formula	symmetry	case	method	mean outward displacement of first-shell atoms from the defect site [angstrom]	greatest distance moved by any host atom [angstrom]
zeta-Nb2O5	-	neutral missing Nb atom, 28-site supercell	GGA-PBE	0.178	0.457
rhombohedral ordered Mg0.25Cd0.75S0.75Se0.25	R3m	neutral Se-on-S antisite (next to 1 Cd and 3 Mg), 32-site supercell	GGA-PBE	0.083	0.095
Fe3Al	Fm-3m	neutral Al vacancy, 32-atom cell	GGA-PBEsol	-0.202	0.202
Bi2O2S	Fmmm	neutral O vacancy, 25-atom cell	GGA-PBEsol	-0.047	0.053
Sb2Se2Te	R3m	neutral Sb-on-Te antisite, under +2% of biaxial strain in the (0001) plane, 35-atom cell	PBE+D3(BJ)	-0.129	0.153
hexagonal Nb3Te4	P63/m	neutral missing Te atom (6-fold site), 28-site supercell	r²SCAN	0.026	0.082
rhombohedral ordered In0.5Ga0.5Te	R-3m	neutral missing Ga atom, 28-site supercell	r²SCAN	0.008	0.085
β-CuGaO2	-	neutral missing Ga atom, 32-site supercell	GGA-PBEsol	0.490	1.177
monoclinic NbWGeSi3	Pm	neutral Ge-on-Si antisite (next to 4 Ge, 3 Nb, 1 Si and 2 W), 24-site supercell	GGA-PBEsol	0.019	0.030
orthorhombic Hf2Zr2CN3	Imm2	neutral missing Hf atom (next to 2 C and 4 N), 32-site supercell	GGA-PBEsol	0.092	0.134
tetragonal ordered Sc0.25Ga0.5Al0.25N	P-42m	neutral Al-on-Ga antisite, 32-site supercell	GGA-PBEsol	-0.051	0.052
trigonal SnHfNb2S8	P3m1	neutral missing S atom (site 8 of 8), 48-site supercell	PBE+D3(BJ)	-0.057	0.713
tetragonal LiCu3	I4/mmm	neutral missing Cu atom (site 2 of 2), 32-site supercell	GGA-PBE	-0.007	0.123
cubic ZnIn2S4	Fd-3m	neutral S vacancy, 28-atom cell	GGA-PBE	0.026	1.302
La2PtZnGe2	P-6m2	neutral Ge vacancy (next to 3 Pt), 24-atom cell	GGA-PBEsol	0.019	0.058
trigonal SnGe7Si4	P3m1	neutral missing Ge atom (site 2 of 7), 36-site supercell	GGA-PBEsol	-0.450	0.509
orthorhombic CrB	-	neutral missing Cr atom, 24-site supercell	r²SCAN	-0.041	0.048
rutile VO2	P42/mnm	neutral O vacancy, 24-atom cell	GGA-PBEsol	0.329	0.388
rhombohedral ordered Si0.5Ge0.125Sn0.375	R3m	neutral missing Si atom (site 3 of 4), 32-site supercell	GGA-PBEsol	-0.249	0.446
monoclinic Be2Zn3Se2Te3	Cm	neutral missing Be atom (next to 1 Se and 3 Te), 30-site supercell	GGA-PBE	0.008	0.091
trigonal ordered In0.5Ga0.5Sb	P3m1	neutral Sb-on-In antisite, 36-site supercell	GGA-PBEsol	0.121	0.165
monoclinic Pb4SnS2Te3	C2/m	neutral S-on-Pb antisite (next to 6 Te), 30-site supercell	GGA-PBEsol	-0.085	0.236
monoclinic PdSeS	P21/c	neutral missing Pd atom (site 1 of 2), 24-site supercell	rev-vdW-DF2	0.049	0.190
orthorhombic Ag3Zn3Ge2	Pmm2	neutral missing Zn atom (site 2 of 2), 32-site supercell	GGA-PBE	-0.057	0.253